Computed values

We ran HISS on Na_Ga in beta-Ga2O3 (on the Ga site with 6 O neighbours at a mean 2.00 Å, net spin 2 μB at charge +2 and 1 μB at charge +1) (remark: the host also self-traps holes; such barriers missed their lab check, and real ones can be far lower) and found that its Eb,p (classical, CC diagram, q = +1 before capture) is 0.01 eV and its Marcus barrier for hole capture in charge state +1 is 0.01 eV.
When a freestanding (110) thin film (t = 1.3 nm) of Al3Sc in Pm-3m (9 atomic layers, both faces Al-terminated, with 4.2 Cl atoms/nm² adsorbed in an ordered layer on the top face) is calculated with PBEsol on rescaled r2SCAN geometries (remark: not checked against measurements), the E_ads per Cl atom (vs. ½ Cl2, negative = exothermic, ZPE excluded) is -2.57 eV.
We ran DFT (r2SCAN) on an O atom (bonded to 3 Ga; 3.64 Å from the defect) at interstitial H (charge +1; as a hydroxyl; nearest metals Ga at 2.3 Å, Zn at 2.5 Å, Zn at 2.5 Å, Ga at 2.9 Å and Ga at 3.1 Å) in amorphous Ga-Zn oxide (Ga:Zn = 2:1) (remark: not checked against measurements; a learned potential made the glass; without the cell's charged background, about 0.2 eV higher per unit of positive charge; with the core hole its sign may differ) and found that its initial-state chemical shift of the O 1s binding energy from its mean in the defect-free film is -0.40 eV and its initial-state contribution to the O 1s binding energy shift, referenced to the same atom with no defect present is 0.29 eV.
We ran r2SCAN+rVV10 on a Pca2_1 Hf0.5Zr0.5O2(001) ferroelectric capacitor with RuAl(110) top and bottom electrodes in short circuit (8 cation planes thick, ordered alloy, CsCl-type RuAl strained to fit the film, abrupt single-domain model, polarization counted from cubic fluorite, with 1 O removed for each outermost cation at its top interface, at the bottom electrode) (remark: this method missed its lab check; includes any change in the interface's bonding) and found that its ΔφBn on switching P from pointing toward the electrode to pointing away from it is -0.35 eV and its λ_eff of the electrode/film interface is -0.032 Å.
When an O atom (bonded to 4 In; 3.25 Å from the defect) at an O vacancy (charge 0; the missing O was bonded to 2 In and 1 Zn; nearest metals In at 1.5 Å, In at 1.9 Å, Zn at 2.1 Å, Zn at 3.6 Å and In at 3.6 Å) in amorphous In-Zn oxide (In:Zn = 2:1) is calculated with DFT (r2SCAN) (remark: such values missed their lab check; a learned potential made the glass; includes a lasting rearrangement of the glass), the ¹⁷O C_Q is 2.26 MHz and the electric field gradient asymmetry parameter is 0.73.
When a C atom (in C4H13N2OSn; bonded to 3 H and N; C-N 1.46 Å; one of 2 alike) of the adsorbed product of the step O-Sn(NMe2)3* + H2O → O-Sn(NMe2)2(OH)* + HNMe2 (earlier: Sn(NMe2)4 binds at O-H and loses NMe2 as HNMe2) on amorphous InGaZnO4 surface at a coverage of 6.9 OH per nm² (coverage 0.86 per nm²) is calculated with r2SCAN on r2SCAN+rVV10 geometries (remark: one small patch, and a learned potential made the glass; the surface is metastable, as it has a lower form; the product may have lower forms), the ground-state partial charge on C from Bader analysis is 0.32 e, the Bader charge on core-ionised C, counting the hole's positive charge is -0.76 e, the change in adsorbate Bader electron population from the ground state to the core-hole state (overestimates electron transfer) is 0.16 and the spread of the C 1s initial-state shifts across like atoms (highest minus lowest) is 0.11 eV.
When the band of the skeletal bend at CH bonded to two C and Hf (the lower in wavenumber of 2 such; 2 modes per cell) at the reacting site before the step O-Hf(C5H5)(NMe2)(OH)* + H2O → O-Hf(C5H5)(OH)2* + HNMe2 (earlier: HfCp(NMe2)3 binds at O-H and loses NMe2 as HNMe2, then H2O replaces the grafted group's NMe2 with OH, releasing HNMe2) on α-cristobalite SiO2(101) with 4.9 single silanols per nm² (1.6 nm² cell) is calculated with rev-vdW-DF2 (remark: such values missed their lab check in r2SCAN+rVV10), the intensity-weighted band centre (harmonic) is 606 cm⁻¹.
When an O atom (bonded to 3 Ga; 2.32 Å from the defect) at an O vacancy (charge +2; the missing O was bonded to 4 Ga; nearest metals Ga at 2.0 Å, Ga at 2.1 Å, Ga at 2.3 Å, Ga at 2.4 Å and Ga at 3.6 Å) in a-GaZnO (Ga:Zn = 5:1) is calculated with DFT (r2SCAN) (remark: not checked against measurements; a learned potential made the glass; without the cell's charged background, about 0.2 eV higher per unit of positive charge; with the core hole its sign may differ), the initial-state chemical shift of the O 1s binding energy from its mean in the defect-free film is 0.64 eV and the initial-state contribution to the O 1s binding energy shift, referenced to the same atom with no defect present is 0.65 eV.